DFT results

Q: What does r2SCAN meta-GGA give for amorphous SiO2/HfO2 with an oxide layer of 75% Eu and 25% P (remark: a learned potential made the glass)?
A: The Vt shift is -0.436 V, the added stack thickness Δt is 3.03 Å and the energy per cation with respect to the bulk crystalline oxide is -0.512 eV.

Q: What does r2SCAN meta-GGA give for amorphous SiO2/HfO2 with an oxide layer of 50% Al and 50% Mo (remark: a learned potential made the glass)?
A: The Vt shift is -0.012 V, the added stack thickness Δt is 3.29 Å and the energy per cation with respect to the bulk crystalline oxide is 0.114 eV.

Q: What does r2SCAN meta-GGA give for amorphous SiO2/HfO2 with an oxide layer of Ra (remark: a learned potential made the glass)?
A: The Vt shift is -1.06 V, the added stack thickness Δt is 3.66 Å and the energy per cation with respect to the bulk crystalline oxide is -1.32 eV.

Task: estimate the r2SCAN meta-GGA result for the a-SiO2/a-HfO2 interface with Mg–Sm oxide interlayer (cation ratio 50:50) (remark: a learned potential made the glass).
Answer: Vt shift -0.436 V, added stack thickness Δt 2.15 Å and energy per cation with respect to the bulk crystalline oxide -0.046 eV

Q: What does r2SCAN meta-GGA give for the a-SiO2/a-HfO2 interface with B–Nb oxide interlayer (cation ratio 75:25) (remark: a learned potential made the glass)?
A: The Vt shift is -0.099 V, the added stack thickness Δt is 2.48 Å and the energy per cation with respect to the bulk crystalline oxide is 0.117 eV.

Task: estimate the r2SCAN meta-GGA result for the a-SiO2/a-HfO2 interface with Al–Eu oxide interlayer (cation ratio 50:50) (remark: a learned potential made the glass).
Answer: Vt shift -0.202 V, added stack thickness Δt 2.31 Å and energy per cation with respect to the bulk crystalline oxide 0.016 eV

Q: What does r2SCAN meta-GGA give for the a-SiO2/a-HfO2 interface with Al–Sr oxide interlayer (cation ratio 75:25) (remark: a learned potential made the glass)?
A: The Vt shift is -0.218 V, the added stack thickness Δt is 2.09 Å and the energy per cation with respect to the bulk crystalline oxide is -0.109 eV.